Calculated properties

Migration of the Zn interstitial in cubic BAs (space group F$\bar{4}$3m) (path: the lowest for long-range travel, charge +2) was studied in PBEsol (remark: not checked against measurements), where its lowest principal value of the migration dipole tensor, P$_{saddle}$ − ⟨P$_{ground}$⟩ with the ground state averaged over its orientations (positive when it dilates the lattice) equals -3.0 eV, its middle eigenvalue of ΔP = P$_{saddle}$ − ⟨P$_{ground}$ state⟩, with ⟨ ⟩ the average over orientations (positive for lattice expansion) equals 4.8 eV and its largest principal value of the saddle-point elastic dipole tensor relative to the orientationally averaged ground-state dipole tensor (positive for lattice expansion) equals 4.8 eV.